Simulation summary

formula  space group  system  theory  remark  IP [eV]
ordered Cd0.5Zn0.5Cl2  C2/m, no. 12  nanosheet, 3 layers  r2SCAN+D3(BJ)  -  8.18
(11-20) Pb5S3SeTe surface  R3m, no. 160  6.4 Å film  PBE  -  4.48
BN  Fmm2, no. 42  nanosheet, 2 layers  HSE06@PBE  -  6.56
(110) NbNO surface  I4_1md, no. 109  7.0 Å film  PBE  -  6.30
(11-20) GaAlAsSb surface  R3m, no. 160  6.3 Å film  HSE06@PBE  -  5.23
ordered Sn0.5Ge0.5Se  Pmc2_1, no. 26  nanosheet, 3 layers  rev-vdW-DF2  doubtful  4.93
Sb4SSe3Te2  Cm, no. 8  nanosheet, 2 layers  LDA  doubtful  5.73
WSe2  -  sheet  PBEsol  -  5.15
(010) ordered Sn0.5Si0.5O2 surface  Cmmm, no. 65  9.8 Å film  PBE  -  6.98
TiPBr  P3m1, no. 156  nanosheet, 1 layer  LDA  doubtful  5.69
(110) AgGaO2 surface  I-42d, no. 122  3.6 Å film  PBEsol  -  6.28
HAlO2  -  sheet  PBE+D4  -  5.73